{"compound": "RuSi", "space_group": "Pm-3m", "system": "vacancy-mediated Ti diffusion, occupying the Si lattice site, associated with a missing Si atom", "method": "RPBE on r2SCAN geometries", "remark": "the same calculation in r2SCAN missed its lab check", "activation energy for diffusion with a frozen-in vacancy concentration [eV]": 3.45}
{"compound": "freestanding monolayer h-BN with adsorbed Mo(CO)6", "system": "adsorbed as the whole molecule, 0.74 per square nanometre", "method": "r2SCAN+rVV10", "remark": "not checked against measurements", "adsorption energy, negative when adsorption is favourable [eV]": -0.38}
{"compound": "gaseous HfCp2Cl2", "system": "name: dichlorobis(cyclopentadienyl)hafnium", "method": "binary-encounter-Bethe (BEB) theory on G0W0 levels//ωB97X-D3(BJ)", "remark": "not checked against measurements", "total electron-impact ionization cross section at 10 eV [Å²]": 0.462, "total electron-impact ionization cross section at 12 eV [Å²]": 2.29, "total electron-impact ionization cross section at 15 eV [Å²]": 6.71, "total electron-impact ionization cross section at 20 eV [Å²]": 14.6, "total electron-impact ionization cross section at 30 eV [Å²]": 25.5, "total electron-impact ionization cross section at 50 eV [Å²]": 33.9}
{"compound": "2H-AlN", "system": "Zr-Zr pair (Zr_Al–Zr_Al), energetically preferred configuration in each charge state", "method": "DD-r2SCAN", "remark": "the spin is unsure; its two charges lie on unlike sites or axes; not checked against measurements", "(+1/0) CTL above the VBM [eV]": 4.57, "pressure coefficient of the (+1/0) charge transition level with respect to the valence band edge [meV/GPa]": -1, "pressure coefficient of the (+1/0) transition level relative to the conduction band, as depth below the CBM [meV/GPa]": 45}
{"compound": "wurtzite ZnO", "system": "Ag-Al pair (Ag_Zn–Al_Zn), charge +1, spin 1/2, about C1 symmetry, nucleus: O with 3 Zn at 1.94 to 1.99 Å and 1 Ag at 2.13 Å, 2.13 Å from the atom with the most spin", "method": "HSE06", "¹⁷O A_iso [MHz]": -13.5, "¹⁷O dipolar hyperfine coupling T (A∥ = a_iso + 2T) [MHz]": -16.8, "CQ(¹⁷O) [MHz]": -1.34, "quadrupolar asymmetry parameter ηQ": 0.38, "atomic spin population (Voronoi partitioning) [electrons]": 0.097, "atomic s spin population ρs (PAW sphere) [electrons]": 0.002}
{"compound": "Al6Re", "space_group": "Cmcm", "system": "ideal stoichiometry", "method": "PBEsol + transition-state theory with r2SCAN vibrations", "remark": "the same calculation in r2SCAN missed its lab check on diffusion in compounds; a lower path may exist", "Arrhenius activation energy of the c-axis mass-transport diffusion coefficient of Re (not the tracer coefficient) at 300 °C [eV]": 4.27, "log₁₀ of the c-axis Re diffusivity for net mass transport (not the tracer diffusivity) in cm²/s at 100 °C": -55.6, "log₁₀ of the c-axis Re diffusivity for net mass transport (not the tracer diffusivity) in cm²/s at 300 °C": -35.5, "log₁₀ of the c-axis Re diffusivity for net mass transport (not the tracer diffusivity) in cm²/s at 400 °C": -29.9}
{"compound": "aqueous-phase reaction between H2O2 and Si(OH)3(SiH2SiH3) forming H2O and Si(OH)3(OSiH2SiH3)", "system": "undissociated solutes at 1 mol L⁻¹ in pure water, no explicit solvent molecules", "method": "PBE0-D3(BJ)/SMD//B3LYP-D4", "remark": "checked against only a few measurements", "Gibbs free energy change for the reaction at 25 °C [kJ/mol]": -508.2}
{"compound": "free-standing Hf0.5Zr0.5O2 slab (parent phase: polar orthorhombic Pca21, orientation: (100), cation layers: 6)", "system": "c-axis polarization, alternating hafnium and zirconium planes, H2O uptake of 2 per 26 Å² per side", "method": "HSE06 on r2SCAN+rVV10 geometries", "remark": "not checked against measurements; sensitive to the arrangement of H", "ΔE_vac (P+ surface minus P− surface) [eV]": -0.37}
{"compound": "gas-phase dissociation MnEt(CO)5 → Mn(CO)5 + C2H5", "method": "PBE0-D3(BJ)//ωB97X-D3(BJ)", "remark": "not checked against measurements", "bond dissociation energy (BDE) at 0 K [eV]": 1.60}
{"compound": "SiCl4 adsorbed on Si-terminated TaSi2(10-12) precovered with 6.5 I per nm²", "system": "1.53 nm² cell", "method": "RPBE//rev-vdW-DF2", "remark": "the same calculation in rev-vdW-DF2 missed its lab check on clean surfaces; the surface itself rearranges; an adsorbed state may be short-lived; the search may have missed a lower arrangement of the layer", "surface binding energy of the adsorbate, Eb (negative if bound) [eV]": 0.17, "adsorption energy difference from the bare surface (positive if weaker) [eV]": -0.06}
{"compound": "corundum (Al2O3)", "system": "Ge substitutional on Al, defect charge of -1", "method": "PBEsol (partly with r2SCAN force constants) + T-matrix", "remark": "not checked against measurements; the defect's scattering is probably a little low; a charged defect's resonance can depend on the cell's size", "minimum resonant phonon-scattering frequency, sharp or broad, from the phase shifts δ(ω) [THz]": 3.9}
{"compound": "Al5Mo", "space_group": "R-3c", "system": "O-vacancy pair (O_i–V_Mo)", "method": "PBEsol", "remark": "not checked against measurements", "formation energy relative to the most stable O site in the extreme Al-rich limit, where a native defect has zero formation energy [eV]": 0.23, "formation energy relative to the most stable O site in the extreme Mo-rich limit, where a native defect has zero formation energy [eV]": 2.80, "formation energy relative to the most stable O site, at the midpoint of the chemical potential range [eV]": 1.51}
{"compound": "amorphous In-Ga-Zn oxide (In:Ga:Zn = 1:2:1)", "system": "O atom (neighbours Ga at 1.78 Å (which has 4 O), Ga at 1.80 Å (4 O); 3.77 Å from the defect) at an O vacancy (charge 0; the missing O was bonded to 1 In and 2 Ga; nearest metals Ga at 1.4 Å, Ga at 1.5 Å, In at 3.3 Å, In at 3.4 Å and Ga at 3.5 Å)", "method": "LAK with a full core hole on r2SCAN geometries", "remark": "such values missed their lab check; a learned potential made the glass; includes a lasting rearrangement of the glass", "O K-edge XAS onset shift vs. the same atom in the defect-free structure [eV]": -0.62, "O K-edge XAS spectral centroid relative to that of the same atom in the absence of the defect [eV]": -0.08}
{"compound": "TiN", "space_group": "Fm-3m", "system": "Be migration by the vacancy mechanism, on Ti's site, paired with a vacancy of Ti", "method": "RPBE on r2SCAN geometries", "remark": "not checked against measurements", "vacancy–solute binding energy, positive for attraction [eV]": 0.10}
{"compound": "initially bare Cu(110), then modified (added Cl: 11.2 per nm²)", "system": "recoil ejection of Cu from the surface, kick along the outward normal to the Cu atom, which has 3 Cu-Cu and 3 Cu-Cl bonds to the surface and lies 0.84 Å below the highest atom, 0.72 nm² cell at 0 K, one trajectory after a recoil of 4.862 eV, the departing fragment being the kicked atoms with any ligands that hung on them, less any that have broken away", "method": "r2SCAN molecular dynamics", "sphere-integrated spin magnetization of the escaping fragment at 155.77 fs [μB]": 0.00, "sphere-integrated spin magnetization of the escaping fragment at 200.43 fs [μB]": 0.00, "sphere-integrated spin magnetization of the escaping fragment at 262.94 fs [μB]": 0.00}
{"compound": "A-La2O3", "system": "Si-vacancy pair (Si_La–V_O), q = +3 e, at a 4-fold, a 6-fold and a 4-fold O site, C1 symmetry", "method": "RPBE at r2SCAN's lattice", "mean separation of the defect's silicon atom from 4 neighbouring oxygen atoms [angstrom]": 1.679}
{"compound": "aqueous oxidation of the Si-Si bond of Si(OH)3-SiH2CH3 (a cluster model of carbon-doped silicon) by HO2⁻", "system": "3 extra explicit H2O, [etchant] = 1 M, multistep oxidation pathway", "method": "ωB97M-V/C-PCM//B3LYP-D4", "remark": "this method missed its lab check; the change with temperature is unreliable", "lg(k/s⁻¹) per bond from Eyring theory at 80 °C and c(etchant) = 1 mol/L": 7.1}
{"compound": "aminated m-HfO2(001) surface with bridging NH2 and bridging OH coverages of 3.8 and 3.8 nm⁻², respectively", "system": "O atom (bonded to N of the surface) of reacted O3 (split into HO2 (with H from the slab, on Hf) and H2NO (with NH2 from the slab, with no bond to the surface)), at a coverage of 0.95/nm²", "method": "r2SCAN on r2SCAN+rVV10 geometries", "remark": "the surface is metastable, as it has a lower form; other products may be lower", "initial-state Bader charge of O (no core hole) [e]": -0.44}
{"compound": "reaction MoO(PhEt)* → MoO* + PhEt* on Mo(110)", "system": "PhEt: ethylbenzene", "method": "harmonic transition-state theory on rev-vdW-DF2", "remark": "this method missed its lab check on barriers; an adsorbate's ring lies on the surface, and has nearly left its metal; the saddle has no imaginary mode on a rigid slab", "log10 of the rate constant of the forward reaction in s⁻¹ at 200 °C": 5.7, "log10 of the rate constant of the forward reaction in s⁻¹ at 300 °C": 6.9, "log10 of the rate constant of the forward reaction in s⁻¹ at 400 °C": 7.8}
{"compound": "model 2 HfO2/SiO2/Si(001) heterostructure", "system": "Si atom (bonded to 1 F at 1.59 Å, 1 O at 1.63 Å and 2 Si at 2.32 to 2.33 Å; bonded to the added F; 0.6 Å into the Si from the Si/SiO2 interface at the channel's lower face) at a Si dangling bond (backed by two Si and one O) with added F (charge 0; at the Si/SiO2 interface at the channel's lower face) in a stack", "method": "r2SCAN ΔSCF on HSE06 geometries", "remark": "atoms' shifts narrowly missed their lab check; one small model of the interface; the frozen core made Si's shifts 12% too large in test molecules", "Si 2p binding energy minus its mean over interior atoms of the silicon without the defect [eV]": 1.82}
{"compound": "elementary step BH3(ad) → BH2(ad) + H(ad) on acac-modified Ru(10-15) (ligand density 1.8 nm⁻²)", "system": "1.69 nm² cell, acac: acetylacetonate", "method": "RPBE//rev-vdW-DF2", "remark": "the barrier may be too high, as the path starts above the reactants' lowest state", "forward activation barrier from the adsorbed reactant [eV]": 0.49, "reverse activation barrier from the separately adsorbed products [eV]": 0.91}
{"compound": "diffusion of the interstitial H along the Σ3 (112)[1-10] symmetric tilt grain boundary in fluorite CoSi2", "method": "r2SCAN", "remark": "not checked against measurements", "barrier height for diffusive migration along [1-10] [eV]": 0.34, "barrier height for diffusive migration along [11-1] [eV]": 0.75, "excess migration barrier over bulk for the easiest direction [eV]": 0.13, "migration barrier in the easiest direction minus the bulk's, plus the segregation energy [eV]": -0.33}
{"compound": "gas-phase reaction CoCp(CO)2 + SiF(OSiH3)3 → CoF(CO)2 + Si(OSiH3)3(cyclo[CHCHCHCHCH])", "system": "second reactant: a molecular model of a fluoride; surface modeled: silica", "method": "PW6B95-D3(BJ)//ωB97X-D3(BJ)", "remark": "not checked against measurements", "reaction enthalpy ΔHr (298 K) [kJ/mol]": 219.4}
{"compound": "antipolar orthorhombic (Pbca) Hf0.5Zr0.5O2 with Ca on 6.25% of the cation sites and Ta on 12.5% of the cation sites", "system": "stress-free, one quasi-random Hf13Zr13Ta4Ca2O64 cell", "method": "HSE06 on r2SCAN+rVV10 geometries", "remark": "not checked against measurements", "energy above the polar orthorhombic phase (Pca2_1) [meV per formula unit]": -7.9}
{"compound": "amorphous In-Ga-Zn-O (In:Ga:Zn = 10:1:1)", "system": "In atom (bonded to 6 O; 3.23 Å from the defect) at an O vacancy with one H 3.6 Å away (charge -1; as H on metal; the missing O was bonded to 3 In and 1 Zn; the metals nearest to the vacant site are In at 1.7 Å, In at 2.0 Å, In at 2.3 Å, In at 3.5 Å and In at 3.9 Å)", "method": "LAK on r2SCAN geometries", "remark": "such values missed their lab check, which had only other elements; a learned potential made the glass; it may ionize in a larger cell; metals trap two of the electrons, and in HSE06 such forms are almost never as stable as charge +1", "¹¹⁵In NMR quadrupolar coupling parameter C_Q [MHz]": -179}
{"compound": "β-Ga2O3", "system": "Li-vacancy pair (Li_Ga–V_O), O site with 3 Ga neighbours at a mean 1.91 Å and Ga site with 6 O neighbours at a mean 2.00 Å, magnetic moment 1 μ_B at q = -1 and 0 μ_B at q = -2, metastable configuration at q = -2", "method": "HSE06", "remark": "one charge is never the lowest (negative U)", "(-1/-2) CTL above the VBM [eV]": 3.51, "(-1/-2) CTL below the CBM [eV]": 0.70}
{"compound": "amorphous In-Ga-Zn-O (In:Ga:Zn = 1:1:2)", "system": "Ga atom (with a share of the trapped electrons; neighbours O at 1.88, 1.89 and 1.90 Å; nearest metal In at 2.67 Å; 1.61 Å from the defect) at an O vacancy (charge 0; the missing O was bonded to 1 In, 1 Ga and 2 Zn; nearest metals Ga at 1.6 Å, In at 1.6 Å, Zn at 2.7 Å, Zn at 2.9 Å and Ga at 3.1 Å)", "method": "LAK on r2SCAN geometries", "remark": "such values missed their lab check; a learned potential made the glass; the sign means little, as η is near 1", "quadrupole interaction constant C_Q of the ⁷¹Ga nucleus [MHz]": -15.2, "ηQ": 0.79}
{"compound": "a-In-Ga-O (cation ratio In:Ga = 1:5)", "system": "O atom (bonded to 3 Ga; to 1 In and 3 Ga without the defect; 3.31 Å from the defect) at an O vacancy (charge +2; the missing O was bonded to 3 Ga; nearest metals Ga at 1.6 Å, Ga at 2.0 Å, Ga at 2.1 Å, In at 2.9 Å and Ga at 3.6 Å)", "method": "LAK on r2SCAN geometries", "remark": "such values missed their lab check; a learned potential made the glass", "¹⁷O QCC (C_Q) [MHz]": 4.92}
{"compound": "bare (0001) face of beta-Si3N4", "system": "C atom (in CH3; bonded to 3 H, and to Si of the surface) of reacted SiHMe3 (split into C2H7Si (on N and Si) and CH3 (on Si)), at a coverage of 0.67/nm²", "method": "HSE06 ΔSCF on r2SCAN+rVV10 geometries", "remark": "not checked against measurements; the surface is metastable, as it has a lower form; other products may be lower", "core-level C 1s binding-energy shift (relative to C bonded to 3 H and Si in gaseous SiHMe3) [eV]": -0.69}
{"compound": "ferroelectric LiTaO3", "system": "Mn substitutional on Ta", "method": "DD-RSH-CAM", "remark": "this charge state isn't settled", "shortest Mn–O separation, defect charge -4 [angstrom]": 2.07, "off-center displacement of Mn (charge state -4) [angstrom]": 0.00}
{"compound": "subsurface O interstitial at the Al-terminated NiAl(100) surface", "system": "energetically most favourable site 2.15–4.3 Å into the slab, at 1.5 O atoms per square nanometre", "method": "BEEF-vdW on rescaled rev-vdW-DF2 geometries", "remark": "the same calculation in rev-vdW-DF2 missed its lab check on pure metals", "ΔE relative to on-surface O [eV]": 3.31}
{"compound": "amorphous phase of LaAlO3", "system": "reaction Al-O + H2O → Al-OH + H-O of one molecule with one Al-O bond, one typical site, d(Al–O) = 1.73 Å, ∠Al–O–X = 84°, 118° and 131° to this bond, attacked Al coordination 4 O, leaving O coordination 2 Al + 2 La", "method": "transition-state theory on r2SCAN+rVV10", "remark": "not checked against measurements; a learned potential made the glass; other bonds change too; the search is unsure in glasses with a metal; the attacked bond doesn't fully break; no tunnelling or back reaction", "log10 of the reaction rate per bond in s⁻¹ at 400 °C, in equilibrium with the gas at 1 bar": -3.4, "log10 of the reaction rate per bond in s⁻¹ at 900 °C, in equilibrium with the gas at 1 bar": 0.3}